| formula | method | remark | segregation energy from its most stable site in bulk Ir (negative if bound) [eV] |
|---|---|---|---|
| Nb diffusion along the Σ5 (210)[001] symmetric tilt grain boundary in fcc Ir | RPBE | the same calculation in r2SCAN missed its lab check | -0.19 |